Q: What does rVV10 give for SnMoS$_4$ [Amm2, orthorhombic]?
A: The energy of formation is -0.4 eV per atom.